We ran r2SCAN molecular dynamics on one impact of a neutral 50 eV Ar atom on H-terminated Si(100)-(2×1) (one H per dimer atom) (perpendicular incidence, path 0.35 Å from H lying 1.4 Å above the top and 0.28 Å from Si lying at the top itself, slab temperature 0 K, depths referenced to the highest host atom, positive downward) (remark: one trajectory, not a mean) and found that its instantaneous slab kinetic energy (t = 0.8 fs) is 0.00 eV, its instantaneous slab kinetic energy (t = 5 fs) is 0.00 eV, its instantaneous slab kinetic energy (t = 9.2 fs) is 0.08 eV, its instantaneous slab kinetic energy (t = 13.5 fs) is 1.38 eV, its instantaneous slab kinetic energy (t = 18 fs) is 6.59 eV and its instantaneous slab kinetic energy (t = 23.1 fs) is 12.35 eV.
When one impact of a neutral 35 eV Ar atom on clean amorphous InGaZnO₄ surface (0° incidence, aimed 0.1 Å from the midpoint of the widest opening between the uppermost atoms, line of flight 1.13 Å from an O atom lying 1.8 Å beneath the top and 1.83 Å from a Zn atom lying 2.4 Å beneath the top, T_slab = 0 K, depths below the topmost host atom (negative above)) is calculated with r2SCAN molecular dynamics (remark: one trajectory, not a mean; a learned potential made the glass), the instantaneous slab kinetic energy (t = 351 fs) is 10.53 eV and the instantaneous slab kinetic energy (t = 392.9 fs) is 10.15 eV.
We ran r2SCAN molecular dynamics on one impact of a neutral 25 eV Kr atom on fluorinated monoclinic HfO2(-111), with 18.3 F per nm² (incident along the normal, aimed at a point 0.1 Å from the highest Hf atom, on a line that passes 0.54 Å from F 1.8 Å above the top and 0.10 Å from Hf at the top, slab at 0 K, depths below the host's highest atom, negative above it) (remark: one trajectory, not a mean) and found that its instantaneous slab kinetic energy (t = 91.4 fs) is 12.52 eV, its instantaneous slab kinetic energy (t = 125.5 fs) is 8.23 eV, its instantaneous slab kinetic energy (t = 156.8 fs) is 7.37 eV, its instantaneous slab kinetic energy (t = 210.2 fs) is 8.77 eV, its instantaneous slab kinetic energy (t = 237.2 fs) is 7.65 eV and its instantaneous slab kinetic energy (t = 279.2 fs) is 8.01 eV.
We ran r2SCAN molecular dynamics on one impact of a neutral 25 eV Ar atom on α-cristobalite SiO2(101) with 4.9 Si-H per nm² (incident along the normal, on a line that passes 0.66 Å from H 0.8 Å above the top and 1.16 Å from Si 0.5 Å below the top, slab at 0 K, depths below the host's highest atom, negative above it) (remark: the total energy wasn't well conserved; one trajectory, not a mean) and found that its instantaneous slab kinetic energy (t = 218.8 fs) is 6.82 eV and its instantaneous slab kinetic energy (t = 542.8 fs) is 4.06 eV.
When one impact of a neutral 50 eV Ar atom on clean (100) surface of Si₀.₅Ge₀.₅ with a p(2×2) arrangement of buckled dimers (incident along the normal, aimed at a point 0.1 Å from the highest atom, which is Ge, on a line that passes 0.09 Å from Ge at the top and 1.84 Å from Ge 1.7 Å below the top, slab at 0 K, depths below the host's highest atom, negative above it) is calculated with r2SCAN molecular dynamics (remark: one trajectory, not a mean), the instantaneous slab kinetic energy (t = 33.7 fs) is 43.34 eV, the instantaneous slab kinetic energy (t = 47.3 fs) is 39.33 eV, the instantaneous slab kinetic energy (t = 89 fs) is 33.43 eV and the instantaneous slab kinetic energy (t = 466.4 fs) is 3.49 eV.
We ran r2SCAN molecular dynamics on one impact of a neutral 15 eV He atom on clean W(100) (incidence ⊥ surface, top-layer W 1.18 Å off the incident axis, another W 1.37 Å off it at depth 1.5 Å, slab T = 0 K, depth from the top host atom (+ below, − above)) (remark: one trajectory, not a mean) and found that its instantaneous slab kinetic energy (t = 614.8 fs) is 2.37 eV.
When one impact of a neutral 50 eV Ar atom on bare MgO(100) (incident along the normal, on a line that passes 0.62 Å from O at the top and 1.48 Å from Mg at the top, slab at 0 K, depths below the host's highest atom, negative above it) is calculated with r2SCAN molecular dynamics (remark: one trajectory, not a mean), the instantaneous slab kinetic energy (t = 0.8 fs) is 0.00 eV, the instantaneous slab kinetic energy (t = 5 fs) is 0.00 eV, the instantaneous slab kinetic energy (t = 9.2 fs) is 0.00 eV, the instantaneous slab kinetic energy (t = 13.4 fs) is 0.11 eV, the instantaneous slab kinetic energy (t = 18 fs) is 2.88 eV and the instantaneous slab kinetic energy (t = 20.1 fs) is 6.80 eV.